Computed values

LaPd2Sb2 (space group P4/nmm), (100) surface, 7.0 Å film / GGA-PBE / WF: 4.1 eV
BN (space group Fmm2), sheet, 1 layer / TPSS / conduction band minimum below the vacuum level: 1.0 eV [lab value: BN (cubic, F-43m): electron affinity = -0.3 eV]
rhombohedral Co-Ag compound CoAg (space group R-3m, No. 166) / PET-OMat-S (machine-learned potential) / average volume per atom: 15 Å³/atom
BaFe2PAs (space group I4mm), (100) surface, 3.8 Å film / GGA-PBEsol (remark: doubtful) / computed band gap: 0.2 eV
monoclinic tantalum arsenide TaAs2 (space group C2/m, No. 12), (001) surface plane, 13.5 Å film / RPBE (remark: doubtful: it includes the strain energy of another functional's geometry) / E_surf: 1.6 J/m²
CdS (space group P63/mmc), (10-10) surface, 9.9 Å film / HSE06@PBE / computed minimum direct energy gap: 1.351 eV [lab value: bulk CdS (P63mc): band gap = 2.42 eV (bulk)]
cubic Li-Ag compound Li3Ag (space group Fm-3m, No. 225), neutral Li vacancy (VLi) (next to 8 Li), 32-atom cell, Ag-rich / vdW-DF-cx / formation enthalpy: 0.3 eV
trigonal tin bismuth telluride SnBi4Te7 (space group P-3m1, No. 164), neutral Bi antisite on the Te site (BiTe) (site 1 of 4), 36-atom cell, from the pure elements / LAK (remark: doubtful: it includes the strain energy of another functional's geometry) / formation enthalpy: 1.4 eV
rhombohedral YLaGeI2 (space group R3m, No. 160) / MACE-MPA-0+D3(BJ) (machine-learned potential) (remark: without LO-TO splitting) / highest phonon wavenumber at q = 0 (without LO–TO splitting): 197 cm^-1
monoclinic MoSeS (space group C2/m, No. 12) / r2SCAN+D3(BJ) / average volume per atom: 19 Å³/atom
tin sulfide SnS2, substitutional Se impurity at the S site (SeS) in a sheet, 1 in 24 / HSE06+D3(BJ) / ionization potential (IP): 7.3 eV
tetragonal ordered Cd0.5Hg0.5BrI (space group P-4m2, No. 115), substitutional S impurity at the I site (SI), 1 in 8 / MACE-MPA-0+D3(BJ) (machine-learned potential) / energy of substitution: 1.6 eV
CuPt-ordered InGaAs2 (space group R3m) / PBE0 / computed band gap: 1.2 eV [lab value: Ga0.5In0.5As (alloy, F-43m): band gap = 0.81 eV]
tetragonal yttrium scandium indium nitride YSc2InN4 (space group I4/mmm, No. 139), substitutional O impurity at the N site (ON) (next to 1 In, 4 Sc and 1 Y), 1 in 16 / SevenNet-0 (machine-learned potential) / energy of substitution: -2.5 eV
trigonal hafnium tantalum niobium nitride HfTaNb2N4 (space group P3m1, No. 156), (11-20) surface plane, 4.5 Å film / GGA-PBEsol / WF: 3.6 eV
triclinic ordered Sn0.1Ge0.2Si0.7 (space group P1, No. 1) / HSE / computed band gap: 0.8 eV
ZrHf2SeS5, neutral Hf antisite on the Zr site (HfZr) in a sheet, 36-atom cell / GGA-PBEsol / geometric thickness (center to center of the outermost atoms): 3.062 angstrom / mean outward NN displacement Δr around the defect: -0.017 angstrom / largest displacement magnitude among host-lattice atoms: 0.023 angstrom
AuPb2 (space group I4/mcm) / GGA-PBE / mean density of states in a window of roughly ±0.4 eV centred on E_F: 0.402 states/eV per atom
hexagonal titanium niobium nitride TiNbN2 (space group P-6m2, No. 187) / MACE-MPA-0 (machine-learned potential) / C44: 152.3 GPa / Hill-averaged Poisson ratio: 0.247 / speed of sound (longitudinal, polycrystalline): 8.717 km s⁻¹ / transverse wave speed c_T in a polycrystalline solid: 5.055 km s⁻¹ / θ_D^el: 771.1 K
tetragonal sodium silver selenide NaAgSe (space group P4/nmm, No. 129), neutral Ag antisite on the Na site (AgNa), 24-atom cell, from the pure elements / GGA-PBEsol (remark: doubtful: it includes the strain energy of another functional's geometry) / formation enthalpy: 1.8 eV
trigonal MoSTe (space group P3m1, No. 156) / rVV10 / computed electronic gap between occupied and empty levels: 0.000 eV
orthorhombic ordered Hf0.5Ti0.5O2 (space group P21212, No. 18), substitutional F impurity at the O site (FO) (next to 2 Hf and 1 Ti), 6.25% F / GGA-PBEsol / net μ_spin per cell: 1 μB / largest atomic spin magnetic moment: 0.224 μB
TiNbC2 (space group R-3m), (11-20) surface, 4.6 Å film / GGA-PBE / WF: 3.9 eV
ordered Hf0.5Zr0.5O2, (010) thin film, about 10 Å thick (on the ordered crystal's own axes), with Se for the outermost O / GGA-PBEsol / ionization potential (IP): 6.5 eV
trigonal AlGa2P2As (space group P3m1, No. 156), (11-20) surface plane, 7.8 Å film / GGA-PBEsol / average nearest-neighbor distance ⟨d_NN⟩: 2.350 angstrom / slab thickness between the outermost nuclei: 6.575 angstrom / shortest interatomic contact: 2.318 angstrom
CoCu (space group P-6m2) / GGA-PBE / mean density of states in a window of roughly ±0.2 eV centred on E_F: 0.979 states/eV per atom / Fermi velocity averaged over the Fermi surface: 3.215 10⁵ m/s / near-E_F spin polarization: -65.36 % / largest atomic spin magnetic moment: 1.563 μB
Lu3ScGa2Al2O12 (space group R3) / SevenNet-0 (machine-learned potential) / K_0: 154 GPa
CuZnO2 (space group R3m), In substituting for Zn, 25% In / r²SCAN (remark: doubtful) / c-axis lattice parameter: 15.85 angstrom
Tl3AsSe2S (space group Cm), (010) surface, 14.4 Å film / GGA-PBE / ionization potential (IP): 4.6 eV
orthorhombic HfSiO4 (space group Cmmm, No. 65), substitutional Cl impurity at the O site (ClO) (next to 2 Si), 25% Cl / GGA-PBE / mean dopant–neighbour distance over the 2 closest atoms: 2.657 angstrom / ΔV_atom/V_atom: 28.67 %
pyrite-type ZnSe2 (space group Pa-3), (110) surface, 4.4 Å film / PBE0@PBE / computed minimum direct energy gap: 2.935 eV
fluorite-type In2Pt, (110) surface plane, 9.0 Å film / GGA-PBEsol / average nearest-neighbor distance ⟨d_NN⟩: 2.718 angstrom / slab thickness between the outermost nuclei: 6.787 angstrom / shortest interatomic contact: 2.693 angstrom